Calculated properties

| Formula | Case | Theory | Remark | Result |
|---|---|---|---|---|
| monolayer h-BN | reaction HfCl4 → HfCl3* + Cl* (dissociative adsorption), 1.35 nm² cell | r2SCAN+rVV10 | the saddle may be that of another motion; charges from the smooth valence density | Bader charge of the reacting B atom at the transition state 2.23 e; Bader charge of the reacting N atom at the transition state -2.24 e; Bader charge of the reacting Hf atom at the transition state 2.31 e; Bader charge of the reacting Cl atom at the transition state -0.73 e |
| amorphous SiO₂ surface with an OH density of 4.1 nm⁻² | reaction O-H* + BCl3 → O-BCl2* + HCl, 1.45 nm² cell | r2SCAN+rVV10 | one patch of a glass that a learned potential made; the slab has a lower form | Bader charge of the reacting B atom at the transition state 2.17 e; Bader charge of the reacting Cl atom at the transition state -0.64 e |
| pristine W(110) surface | reaction BCl3 → BCl2* + Cl* (dissociative adsorption), 1.13 nm² cell | r2SCAN+rVV10 | - | Bader charge of the reacting B atom at the transition state 0.85 e; Bader charge of the reacting Cl atom at the transition state -0.55 e |
| pristine Cu(111) surface | reaction BCl3 → BCl2* + Cl* (dissociative adsorption), 0.88 nm² cell | r2SCAN+rVV10 | - | Bader charge of the reacting B atom at the transition state 1.19 e; Bader charge of the reacting Cl atom at the transition state -0.52 e |